Compound  Symmetry  System  Functional  Result
CsCl-type RhAl(111) surface  -  outermost layer a half-occupied layer of Rh, subsurface Al  r2SCAN  outward relaxation of surface Rh atoms relative to the slab center -0.23 angstrom
monoclinic ordered Hf0.5Zr0.5O2(10-1) surface  P2_1, no. 4  outermost layer 2 O, subsurface O  r2SCAN  outward relaxation of surface O atoms relative to the slab center -0.04 angstrom